1. AlF₆KRb₂ (I4̄, No. 82): HSE06 calculated band gap 8.34 eV